Simulation summary

With mBEEF, we obtain for CuFe$_2$Zr$_3$ (101) in #123 (film thickness 8.9 Å) (remark: doubtful: it includes the strain energy of another functional's geometry) a surface energy of 2.16 J/m². With PBEsol, we obtain for neutral Al on the Zr site ($\mathrm{Al_{Zr}}$) in Al$_3$NiPtCoZr$_3$ in #143 (pure-element reservoirs, 27-atom supercell) a defect formation energy of 0.96 eV. With PBEsol, we obtain for Sr2La2MgIn3 in R3m a density of states within about 0.4 eV of the Fermi level of 0.767 states/eV per atom and an energy of mixing from La4MgIn3 and Sr4MgIn3 in the R-3m structure of 24.33 meV/atom. With PET-OMat-S (machine-learned potential), we obtain for Pb$_2$Cu in #225 a shear modulus (Hill average) of 11.46 GPa, a Young's modulus (Hill average) of 31.42 GPa, an elastic constant C11 of 65.78 GPa, an elastic constant C12 of 28.02 GPa, an elastic constant C44 of 8.11 GPa and a Poisson's ratio (Hill average) of 0.371. With PET-OMAD-S (machine-learned potential), we obtain for CuZn$_3$S$_4$ in #215 an energy of formation of -0.62 eV per atom. With TM, we obtain for SnCu$_2$S$_2$Se in #36 a theoretical band gap of 0.00 eV. With PBEsol, we obtain for Hf substituting for Ca in Ca2Pt7GaSi3 in I-4m2 (1 in 4) a substitution energy of 0.63 eV. With HSE06, we obtain for a neutral Sb vacancy in Ba6GaSb2 in P31m (27-atom cell, from the pure elements) (remark: doubtful: it includes the strain energy of another functional's geometry) a defect formation energy of 3.71 eV. With PET-MAD-S 1.6 (machine-learned potential), we obtain for a freestanding sheet of α-germanium monosulfide (1L) (remark: doubtful: it includes the strain energy of another functional's geometry) an energy of formation of -0.22 eV per atom. With HSE06, we obtain for AlBiTe$_3$ in #11 a shortest distance between two atoms of 2.542 Å. With HSE06, we obtain for As substituting for Si (5-fold site) in Ca2Pt4GaSi3 in C222 (1 in 9) a density of states within about 0.4 eV of the Fermi level of 0.312 states/eV per atom. Calculations on Ni7RhPd2 in C2 with HSE06 yield an energy of formation of -0.18 eV per atom.